Simulation summary

| compound | space group | theory | remark | net spin moment [μB/atom] |
|---|---|---|---|---|
| B-Nb₂O₅ | C2/c | r²SCAN | - | 0.00 |
| orthorhombic Pd₂Tl | Pnma | r²SCAN | - | 0.00 |
| hexagonal FNb₃O₁₂Sr₅ | P6₃/m | r2SCAN+rVV10 | - | 0.00 |
| rhombohedral PtSeY₂ | R3̄m | optB86b-vdW | - | 0.00 |
| half-Heusler TiCoSb | F-43m | r²SCAN | - | 0.00 |
| monoclinic O₄₈Sc₂₃TcY₈ | P2 | r²SCAN | the magnetic order is undecided | 0.03 |
| Rh7B3 | P63mc | revTPSS | - | 0.00 |
| Hf2Ti3Ge4 | Pnma | r2SCAN+rVV10 | - | 0.00 |
| orthorhombic AlB₃CaO₇ | Cmme | r²SCAN | - | 0.00 |
| orthorhombic Co₂MnY₂ | Cmce | r²SCAN | - | 1.09 |
| triclinic Al₆BiIn₁₇O₃₆ | P1 | r²SCAN | - | 0.00 |
| tetragonal In₃KMg | I4̄m2 | r²SCAN | - | 0.00 |